Simulation summary

[r²SCAN] Ti2VCN2 [I4/mmm]: cell volume per atom = 9.4 Å^3/atom
[r2SCAN+rVV10] InSe [C2/c], no spin: crystal density = 5.46 g/cc, atomisation energy per atom = 3.20 eV/atom; vs measured: InSe (phase not stated): density = 5.55 g/cm³
[HSE06] LuAG (Lu₃Al₅O₁₂): computed direct band gap = 6.65 eV, crystal density = 6.70 g/cc, energy relative to competing phases = -27 meV per atom; vs measured: band gap = 7.0 eV (garnet), density = 6.73 g/cm³ (garnet, theoretical density from lattice constant)
[r²SCAN] In₂(CN₂)₃ [R3̄c]: cell volume per atom = 14.1 Å^3/atom
[r²SCAN] B-Ta2O5 [C2/c]: formation energy from the elements = -3.09 eV/atom; vs measured: Ta2O5 (phase not stated): formation enthalpy = -3.011 eV/atom (298 K)
[HSE06 (on a learned potential's structures, which DFT didn't relax again where its forces were small, with any size correction from that potential's own relaxations, and in HSE06's lattice)] Lu₂GeO₅ [Pnnm], ion: Cu, by: interstitial, directions: 1 (remark: here with no correction for the supercell's size): copper interstitial migration energy along the most favorable pathway (HSE06) = 2.05 eV
[r²SCAN] SrHf₃N₄ [R3̄m]: shear modulus = 150 GPa, modulus of elasticity in tension = 365 GPa
[r2SCAN+rVV10] Na₂Si₇As₆ [C2/m]: shear modulus = 16 GPa, modulus of elasticity in tension = 42 GPa
[HSE06] hexagonal La₂O₂S: computed direct band gap = 4.45 eV
[r2SCAN+rVV10] YAgHfTe₄ [P2/m]: magnetic moment = 0.00 Bohr magnetons per atom
[r²SCAN] Li2Sn2Te3 [R-3m]: bulk modulus = 37 GPa
[r²SCAN] MgSeO₄·2H₂O [R3]: magnetic moment = 0.00 Bohr magnetons per atom
[r²SCAN] Cu₇GaAl₆O₁₄ [P6₃/m]: cell volume per atom = 10.0 Å^3/atom
[r²SCAN] KSc₃O₅ [Pnma]: cell volume per atom = 13.8 Å^3/atom
[r²SCAN] CaTi4Sn3O12 [R-3]: bulk modulus = 38 GPa
[r²SCAN] SrRu₂As₂ [I4/mmm]: crystal density = 7.34 g/cc, energy relative to competing phases = -117 meV per atom, atomisation energy per atom = 4.79 eV/atom, total density of states (TDOS) at EF = 0.33 per eV per atom
[HSE06] NaInSe₂ [R3̄m]: computed direct band gap = 2.11 eV, computed Eg (with SOC) = 1.78 eV
[r²SCAN] CuZn16Sn8Si8P31 [P1]: cell volume per atom = 20.7 Å^3/atom
[HSE06] roquesite (CuInS₂): computed direct band gap = 1.29 eV, crystal density = 4.68 g/cc, energy relative to competing phases = -80 meV per atom; vs measured: band gap = 1.5 eV (chalcopyrite), density = 4.75 g/cm³ (chalcopyrite)
[r²SCAN] SrIrO₄ [Pnma]: shear modulus = 28 GPa, modulus of elasticity in tension = 75 GPa
[r²SCAN] La₄Ru₁₁Rh₄GeAs₄₈ [R3̄]: shear modulus = 83 GPa, modulus of elasticity in tension = 205 GPa
[r2SCAN+rVV10] Li₂SnTe₂ [Pnma]: formation energy from the elements = -0.75 eV/atom
[r²SCAN] Y₃Ni₁₁ [Fm3̄m]: maximum local magnetic moment = 0.42 μB, saturation magnetic polarisation Js = 0.16 T, magnitude of the spin polarisation P at the Fermi energy = 33 %, min(E_non-FM) − EFM = 19 meV per magnetic atom
[HSE06] pre-perovskite PbTiO3 [I4/m]: computed direct band gap = 3.61 eV, computed Eg (with SOC) = 3.56 eV, crystal density = 6.80 g/cc, energy relative to competing phases = -18 meV per atom; vs measured: PbTiO3 (P4mm): density = 7.9 g/cm³ (single crystal)